bare monoclinic HfO2(-111), Hf atom (in Cl2Hf; bonded to 2 Cl, and to 3 O of the surface) of the adsorbed product of the step HfCl3* → HfCl2* + Cl* (earlier: HfCl4 dissociates at its bond to Cl), coverage 0.76 per nm² / PBEsol ΔSCF on r2SCAN+rVV10 geometries (remark: its lab check passed, but had no case like this; the product may have lower forms; less sure for a transition metal in a compound) / Hf 4f7/2 chemical shift referenced to the substrate's own Hf 4f7/2 line: 0.11 eV
bare Si(100), with buckled dimers (p(2×2)) versus amorphous HfO2 with 6.7 OH per nm², initial uptake of GeH4 with no inhibitor, precursor at 10 Pa / transition-state theory on r2SCAN+rVV10 (no better than guessing on published processes) (remark: this method missed its lab check on sticking probabilities; first steps on ideal surfaces, not a film's selectivity; one patch of a glass that a learned potential made; the limits are for a further step that takes 1 s or no time; this approach missed its lab check on selectivity; uptake on bare Si may be too low) / log10 relative uptake rate (bare Si vs. HfO$_2$, 400 °C, lower limit): 5.7 / log10 relative uptake rate (bare Si vs. HfO$_2$, 500 °C, lower limit): 5.2 / log10 relative uptake rate (bare Si vs. HfO$_2$, 600 °C, lower limit): 4.5 / upper-bound log10 relative uptake rate on clean, unpassivated Si with respect to HfO$_2$ at 400 °C: 10.3 / upper-bound log10 relative uptake rate on clean, unpassivated Si with respect to HfO$_2$ at 500 °C: 9.2 / upper-bound log10 relative uptake rate on clean, unpassivated Si with respect to HfO$_2$ at 600 °C: 7.9
monoclinic (P21/c) ZrO$_2$ with Y on 12.5% of cation sites and F on 6.25% of anion sites, no applied stress, one SQS realization with cell contents Zr$_{28}$Y$_4$O$_{60}$F$_4$ / r2SCAN+rVV10 / mean atomic charge of Y from Bader analysis: 2.25 e / mean atomic charge of Zr from Bader analysis: 2.68 e / mean atomic charge of O from Bader analysis: -1.35 e / mean atomic charge of F from Bader analysis: -0.81 e
the aqueous cleavage of the Ge-O bond of Ge(GeH3)3-OH (a cluster model of germanium) by HF with H3O⁺, 3 further explicit waters, etchant at 1 mol/L, its parts already together, associative path / LC-ωPBE-D3(BJ)/SMD//B3LYP-D4 (remark: this method missed its lab check) / overall free-energy barrier ΔG‡ (25 °C, largest climb from the reactants or any earlier minimum): 15.5 kJ mol⁻¹ / log10 of the pseudo-first-order Eyring rate constant per bond in s⁻¹ at 25 °C and 1 mol/L preassociated etchant: 10.1
bare RuAl(110), N atom (bonded to 2 C and Zr, and to Al of the surface) of intact adsorbed ZrCp(NMe2)3, coverage 1.00 per nm² / r2SCAN+rVV10 / N-C bond distance: 1.45 Å / N-Zr bond distance: 2.17 Å / nitrogen–aluminum bond distance to the surface: 2.25 Å / perpendicular height above the outermost heavy atom of the adsorbate-free substrate: 2.3 Å
C2/Mo(110) / rev-vdW-DF2 (remark: this method missed its lab check) / formation energy relative to CH$_4$(g) and H$_2$(g): 1.60 eV
(001)-oriented polar orthorhombic Hf$_{0.5}$Zr$_{0.5}$O$_2$ (space group Pca2_1) between short-circuited nitrogen-terminated NbN(111) electrodes, cation-ordered monodomain film of 8 cation layers, rocksalt NbN electrodes strained to the film lattice, sharp interfaces, P relative to cubic fluorite / PBEsol with a finer k-mesh on r2SCAN+rVV10 geometries (remark: the same calculation in HSE06 missed its lab check; an electrode reconstructed) / φ$_{Bn}$ at the interface where P points from the electrode into the film: 1.83 eV / n-type Schottky barrier with polarisation pointing towards the interface: 3.11 eV / Schottky barrier for holes Φ$_{Bp}$ (P away from the contact): 2.29 eV / hole Schottky barrier height with polarization pointing toward the interface: 1.01 eV
NaCl in #225, (210) face, optimized 1×1 slab, 16.3 Å thick, cut between layers with spacing d = 1.25 Å, Na + Cl termination at both top and bottom / r2SCAN meta-GGA (remark: on a k-mesh that may miss the band edges) / calculated slab band gap including surface states: 5.78 eV